Calculated properties

Task: estimate the MACE-MPA-0 (machine-learned potential) result for a neutral Al vacancy (site 1 of 4) in Al₂InN₂As [Cm] (36-atom cell, from the pure elements) (remark: doubtful: a label or description may not fit the structure that was computed).
Answer: defect formation energy 2.8 eV

Q: What does SCAN+rVV10 give for a neutral Al vacancy (next to 6 Al and 6 Ti) in Al₂TaTi₃N₂ [P3m1] (32-atom cell, from the pure elements) (remark: doubtful: it includes the strain energy of another functional's geometry)?
A: The defect formation energy is 3.5 eV.

Task: estimate the PBEsol result for a neutral Sc-on-Ti antisite in Ti₂ScBa₃O₉ [P3̄m1] (30-atom cell, from the pure elements).
Answer: defect formation energy 1.9 eV

Task: estimate the HSE06+D3(BJ) result for a neutral interstitial Li atom in Sn₂NbS₆ [R3̄] (36-atom cell, from the pure elements) (remark: doubtful: it includes the strain energy of another functional's geometry).
Answer: defect formation energy -2.8 eV

Q: What does PBEsol give for a neutral Pb vacancy (next to 3 S and 3 Te) in CdPb₄STe₄ [P1̄] (30-atom cell, from the pure elements) (remark: doubtful: it relaxed to a cell whose proportions differ from the given one's by over 8%)?
A: The defect formation energy is 1.7 eV.

Q: What does r2SCAN give for a neutral Nb vacancy (next to 1 C and 5 N) in Nb₃CN₂ [Cmc2₁] (24-atom cell, from the pure elements)?
A: The defect formation energy is 3.0 eV.

Task: estimate the PBEsol result for a neutral Pt vacancy in Ag₄Pd₅Pt [P4/mmm] (40-atom cell, from the pure elements).
Answer: defect formation energy 1.1 eV

Q: What does HSE06 give for a neutral Ti vacancy (10-fold site) in NiRhTi₂Sb₂ [R3m] (24-atom cell, from the pure elements) (remark: doubtful: it includes the strain energy of another functional's geometry)?
A: The defect formation energy is -0.5 eV.

Task: estimate the PBEsol result for a neutral Fr vacancy in RuKFr₂F₆ [Fm3̄m] (30-atom cell, from the pure elements).
Answer: defect formation energy 2.6 eV

Q: What does PET-OMat-S (machine-learned potential) give for a neutral interstitial N atom in Ir₆Nb₇ [R3̄m] (52-atom cell, Ir-rich)?
A: The defect formation energy is -0.3 eV.

Task: estimate the rVV10 result for a neutral O interstitial in In8Te3Se4S [Pm] (32-atom cell, from the pure elements).
Answer: defect formation energy -1.8 eV

Q: What does HSE06 give for a neutral Co-on-Al antisite (next to 8 Al, 2 Co and 2 Ni) in Al₅Ni₂Co₅ [C2] (36-atom cell, from the pure elements) (remark: doubtful: it includes the strain energy of another functional's geometry)?
A: The defect formation energy is -1.0 eV.